formula	symmetry	case	theory	remark	result
tetragonal ScAl₂N₃	I4̄m2	pressure: 10 GPa	PBEsol	-	lowest zone-center optical phonon frequency (negative if imaginary) 200.7 1/cm; orientation-averaged phonon thermal conductivity at 300 K 90.72 W/m·K; κ_L perpendicular to c at 300 K 115.4 W/m·K; average κ_L at 300 K (isotopically pure) 90.79 W/m·K
rhombohedral Sr₃CuAg₂As₃	R32	under biaxial strain of -3% in the (101̄0) plane, other dimensions fixed	HSE12s	-	near-Fermi-level density of states (DOS, window half-width ≈ 0.2 eV) 0.060 states/eV per atom; strain-induced change in total energy 18.92 meV per atom; mean in-plane normal stress in the tension-positive convention -4.408 GPa
rhombohedral CdInPSe	R3m	-	PBEsol	-	c13 38.66 GPa; c33 105.9 GPa; c44 19.56 GPa; Poisson's ratio (Voigt–Reuss–Hill average) 0.328; longitudinal wave speed c_L in a polycrystal 4.149 km s⁻¹; isotropic aggregate V_S 2.097 km s⁻¹
orthorhombic Ga₃AlPAs₃	Pmm2	under biaxial strain of +1.5% in the (001) plane, other dimensions fixed	r²SCAN+D4	-	ε_s 12
trigonal CdHgMg₄S₆	P3m1	-	PET-OMat-S (machine-learned potential)	-	polycrystalline shear modulus in the Voigt-Reuss-Hill approximation 18.04 GPa; Young's modulus E in the Hill approximation 48.64 GPa; c11 79.31 GPa; c12 45.95 GPa; c13 37.06 GPa; c33 81.04 GPa
tetragonal NaBTiO₄	I4̄	-	PBEsol	-	c33 108.2 GPa; c44 26.50 GPa; Poisson's ratio (Voigt–Reuss–Hill average) 0.265; longitudinal wave speed c_L in a polycrystal 6.214 km s⁻¹; isotropic aggregate V_S 3.512 km s⁻¹; Debye temperature Θ_D from the average sound velocity 498.4 K
rhombohedral In₂Ga₃P₄As	R3m	-	LDA	-	volume per atom 22 Å3/atom
orthorhombic AgCuAl₂	Pmmm	-	PBEsol	-	unit-cell edge length a 2.765 Å; length of lattice vector b 2.877 Å; lattice parameter c 7.380 Å; density 6.377 g/cm^3; mean nearest-neighbor separation 2.633 Å
orthorhombic InGa₃PBi₃	Pmm2	-	SCAN	-	near-Fermi-level density of states (DOS, window half-width ≈ 0.2 eV) 0.133 states/eV per atom
rhombohedral MgCdO₂	R3̄m	-	LDA	-	volume per atom 11 Å3/atom
CoPdAgIn	Pmmm	-	r²SCAN	without LO-TO splitting	highest optical phonon frequency at Γ 196 1/cm
rhombohedral Na₂PtI₆	R3̄	under uniaxial strain of +3% in the [112̄0] direction, other dimensions fixed	HSE06+D3(BJ)	without LO-TO splitting	highest optical phonon frequency at Γ 189 1/cm
orthorhombic Ca₂SnSe₂S	Imm2	-	PBEsol	-	directional harmonic mean hole mass ⟨1/m_h*⟩⁻¹ 0.246 mₑ; polycrystalline shear modulus in the Voigt-Reuss-Hill approximation 31.51 GPa; Young's modulus E in the Hill approximation 79.47 GPa; Poisson's ratio (Voigt–Reuss–Hill average) 0.261; longitudinal wave speed c_L in a polycrystal 4.755 km s⁻¹
tetragonal BaLaHf₂O₆	P4/mmm	-	r²SCAN	doubtful	formation enthalpy -3.5 eV/atom
rhombohedral Hf₂CSe	R3̄m	-	PBEsol	-	Poisson's ratio (Voigt–Reuss–Hill average) 0.246; longitudinal wave speed c_L in a polycrystal 5.047 km s⁻¹; isotropic aggregate V_S 2.928 km s⁻¹; Debye temperature Θ_D from the average sound velocity 386.5 K
trigonal LiYTe₂	P3̄m1	-	HSE06	-	theoretical energy gap 1.6 eV